Ta6W4CuRh (I4/mmm)
functional: PET-MAD-S 1.6 (machine-learned potential)
transverse speed of sound in a polycrystal: 2.037 km/s
elastic Debye temperature: 268.1 K

ZnSr2O2Br2 (C2/m)
functional: optB86b-vdW
remark: doubtful: it includes the strain energy of another functional's geometry
formation energy: -2.41 eV per atom

Ni4Li2As3P (Amm2)
functional: r2SCAN
calculated band gap: 0.00 eV

Ge2MnSe4 (R-3m), pressurized to 3 GPa
functional: rVV10
density of states within about 0.2 eV of the Fermi level: 0.415 states/eV per atom
spin polarisation near the Fermi level: -35.71 %
largest spin moment on one atom: 2.818 μB